Calculated properties

- noncrystalline SiO2 surface with 4.1 OH per 100 Å², etch step (*O)Si(OH)3 + H2O(g) + H2O(g) → *OH + H2O(g) + Si(OH)4(g) (H2O breaking the last Si-O back bond, with a second H2O as the proton's relay; once the site has reacted with 2 H2O), surface Si with pre-reaction bonds to O of 1.61, 1.61, 1.63 and 1.65 Å, of which the 1.63 Å one breaks, lateral cell area 1.45 nm²: r2SCAN+rVV10 (remark: one patch of a glass that a learned potential made; one site of one small amorphous model; the surface is metastable, as it has a lower form) energy of the highest occupied state of the initial slab, referenced to vacuum -8.03 eV, E_LUMO − E_vac of the slab before reaction -1.81 eV, change in the slab's outward dipole per simulation cell on going from the unreacted surface to the saddle point 0.06 e Å
- Si(100)(2×1)-H (one H atop each dimer atom) with 1.7 Cl per nm² substituted for H, simulation cell with a 1.18 nm² cross-section parallel to the surface: HSE06//r2SCAN+rVV10 (remark: r2SCAN+rVV10 missed its lab check on level shifts) E_VBM − E_vac of the slab -5.86 eV, LUMO energy of the slab with respect to the vacuum level -4.02 eV
- non-crystalline Si3N4 with surface concentrations [NH2] = 4.3 nm⁻² and [NH] = 4.3 nm⁻², etch step (*N)3SiF + H2O(g) → (*N)2SiF(OH) + *NH (H2O breaking the Si-N back bond), at the Si atom initially bonded to one F (1.61 Å) and three N (1.74, 1.74, 1.75 Å), 1.74 Å bond cleaved, 1.16 nm² surface cell: r2SCAN+rVV10 (remark: one patch of a glass that a learned potential made; one site of one small amorphous model; the surface is metastable, as it has a lower form) energy of the highest occupied state of the initial slab, referenced to vacuum -4.72 eV, E_LUMO − E_vac of the slab before reaction -0.86 eV, change in the slab's outward dipole per simulation cell on going from the unreacted surface to the saddle point 0.06 e Å, TS Hirshfeld charge (reacting N atom) -0.34 e